At the r²SCAN level, intermetallic CePt5Pb (R-3) shows a volumetric mass density of 16.48 g/cm3, a decomposition energy ΔE_d (compound minus competing phases) of 53 meV per atom, a cohesive energy of 5.69 eV per atom and a density of states at the Fermi energy of 0.81 per eV per atom. At the r2SCAN+rVV10 level, KMnH2F6 (P-1) shows a volumetric mass density of 2.84 g/cm3, a decomposition energy ΔE_d (compound minus competing phases) of 11 meV per atom and a cohesive energy of 3.92 eV per atom. According to r²SCAN, LuHf2CN (P3m1) has a volumetric mass density of 12.19 g/cm3, a cohesive energy of 7.01 eV per atom and a density of states at the Fermi energy of 0.578 per eV per atom. At the r2SCAN+U level, Cs3NiO2(O2) (P-1) shows a volumetric mass density of 4.10 g/cm3. At the r2SCAN+rVV10 level, RuOF3 (Immm) shows a volumetric mass density of 5.03 g/cm3, a cohesive energy of 4.08 eV per atom and a density of states at the Fermi energy of 0.07 per eV per atom. According to r2SCAN+rVV10, the lithium calcium aluminum nitride LiCaAl3N4 (I4_1/a) has a volumetric mass density of 3.09 g/cm3, a decomposition energy ΔE_d (compound minus competing phases) of 12 meV per atom and a cohesive energy of 5.25 eV per atom. At the r²SCAN level, Al2(CN2)3 (C2/m) shows a volumetric mass density of 2.48 g/cm3, a decomposition energy ΔE_d (compound minus competing phases) of 96 meV per atom and a cohesive energy of 5.84 eV per atom. At the r2SCANh level, the lithium silver manganese telluride LiAgMnTe2 (Fdd2) shows a volumetric mass density of 5.12 g/cm3. At the r²SCAN level, intermetallic FeCoAl2 (I4/mmm) shows a volumetric mass density of 5.88 g/cm3, a cohesive energy of 4.51 eV per atom and a density of states at the Fermi energy of 0.22 per eV per atom. According to r²SCAN, the potassium nickel platinum oxide K2Ni2PtO6 (R3) has a volumetric mass density of 5.65 g/cm3 and a cohesive energy of 4.26 eV per atom. At the r2SCAN+U level, the potassium silver iron fluoride K2AgFeF6 (Fm-3m) shows a volumetric mass density of 3.75 g/cm3 and a decomposition energy ΔE_d (compound minus competing phases) of 17 meV per atom. At the PBEsol level, the barium actinium niobium oxide Ba2AcNbO6 (Fm-3m) shows a volumetric mass density of 6.80 g/cm3. At the PBE level, HoPt3 (Pm-3m) shows a volumetric mass density of 17.97 g/cm3 and a density of states at the Fermi energy of 0.80 per eV per atom. At the r2SCAN+U level, the strontium cobalt oxide Sr2Co2O5 (Pmmm) shows a volumetric mass density of 5.41 g/cm3 and a decomposition energy ΔE_d (compound minus competing phases) of 57 meV per atom. At the r2SCAN+U level, the manganese neptunium fluoride MnNpF7 (Imma) shows a volumetric mass density of 4.15 g/cm3 and a density of states at the Fermi energy of 0.61 per eV per atom. At the r²SCAN level, Li2NiMn2O6 (C2/m) shows a volumetric mass density of 4.54 g/cm3 and a cohesive energy of 4.84 eV per atom. At the r²SCAN level, the europium chromium oxide Eu2Cr5O10 (P-1) shows a volumetric mass density of 5.75 g/cm3, a decomposition energy ΔE_d (compound minus competing phases) of 11 meV per atom, a cohesive energy of 5.62 eV per atom and a density of states at the Fermi energy of 0.63 per eV per atom. According to r2SCAN+U+rVV10, the vanadium molybdenum bromide VMoBr6 (P4_2/m) has a volumetric mass density of 4.29 g/cm3 and a decomposition energy ΔE_d (compound minus competing phases) of 53 meV per atom. At the r2SCAN+rVV10 level, Cr2Te2I (Pnma) shows a volumetric mass density of 6.07 g/cm3, a cohesive energy of 3.27 eV per atom and a density of states at the Fermi energy of 0.30 per eV per atom. According to r²SCAN, the cesium mercury palladium fluoride Cs2HgPdF6 (I4/mmm) has a volumetric mass density of 5.89 g/cm3, a decomposition energy ΔE_d (compound minus competing phases) of 12 meV per atom and a cohesive energy of 3.28 eV per atom. According to r²SCAN, Cs2Ni3Sn7 (P6/mmm) has a volumetric mass density of 5.68 g/cm3, a decomposition energy ΔE_d (compound minus competing phases) of 68 meV per atom, a cohesive energy of 3.37 eV per atom and a density of states at the Fermi energy of 0.72 per eV per atom. At the BEEF-vdW level, the lithium silver manganese sulfide Li3AgMn2S4 (I-4) shows a volumetric mass density of 3.16 g/cm3. At the r2SCAN+rVV10 level, Ra5SrO(O2)5 (P4/mmm) shows a volumetric mass density of 7.64 g/cm3, a decomposition energy ΔE_d (compound minus competing phases) of 34 meV per atom and a cohesive energy of 4.58 eV per atom. At the r²SCAN level, the zirconium bismuth telluride Zr2BiTe (P-6m2) shows a volumetric mass density of 8.48 g/cm3, a decomposition energy ΔE_d (compound minus competing phases) of 86 meV per atom, a cohesive energy of 4.66 eV per atom and a density of states at the Fermi energy of 0.98 per eV per atom.